At the r2SCAN+D4 level, the (11-20) surface of Bi3SbTe6 [R3m] shows a surface energy of 0.5 J m-2.
According to r2SCAN, a (0001)-oriented surface of WFe2 [P63/mmc, #194] has a surface energy of 3.0 J m-2.
At the r2SCAN level, the (210) surface of TiMnSi2 [Pbam] shows a surface energy of 2.0 J m-2.
At the r2SCAN+rVV10 level, a (110)-oriented surface of TiGeO4 [Cmmm, #65] shows a surface energy of 1.3 J m-2.
At the r2SCAN+rVV10 level, a (331)-oriented surface of MgNi2 [Fd-3m, #227] shows a surface energy of 2.1 J m-2.
At the r2SCAN level, a (112)-oriented surface of Ag16BiAl15Se8S24 [P1, #1] shows a surface energy of 0.5 J m-2.
According to r2SCAN, the (11-23) surface of Mo7Cr [R-3m] has a surface energy of 3.2 J m-2.
According to RPBE, a (0001)-oriented surface of KZnBi [P-6m2, #187] has a surface energy of 0.2 J m-2.
According to r2SCAN, a (101)-oriented surface of BaCaO2 [I41/amd, #141] has a surface energy of 0.6 J m-2.
At the r2SCAN+rVV10 level, a (100)-oriented surface of Mg3TeSe2 [Cmc21, #36] shows a surface energy of 0.5 J m-2.
At the r2SCAN+rVV10 level, a (10-1)-oriented surface of Hg3Sb2As4 [C2/c, #15] shows a surface energy of 0.5 J m-2.
At the r2SCAN level, a (01-1)-oriented surface of Zr7SiO16 [P1, #1] shows a surface energy of 1.1 J m-2.